First-principles data

With r²SCAN, we obtain for (111) cleavage with In replacing Al atoms at the fracture plane in Al (space group Fm-3m, #225) (3.63 In per nm² or 1 per 4 primitive cells of the plane, neutral cell, cut between atomic planes 2.30 Å apart) an unrelaxed cleavage energy at full separation of 1.521 J m-2.
With r²SCAN, we obtain for (111) cleavage with Bi replacing Si atoms at the fracture plane in Si (space group Fd-3m, #227) (1.95 Bi per nm² or 1 per 4 primitive cells of the plane, neutral cell, cut between atomic planes 2.36 Å apart) an unrelaxed E_sep (opening δ = 2.2 Å) of 2.522 J m-2 and an unrelaxed cleavage energy at full separation of 2.639 J m-2.
Calculations on cleavage through a sheet of Be on Co sites in the (0001) plane of Co (space group P63/mmc) (4.78 Be per nm² or 1 per 4 primitive cells of the plane, neutral cell, cut between atomic planes 1.98 Å apart) with GGA-PBEsol yield an unrelaxed E_sep (opening δ = 2.2 Å) of 4.652 J m-2 and an unrelaxed cleavage energy at full separation of 5.015 J m-2.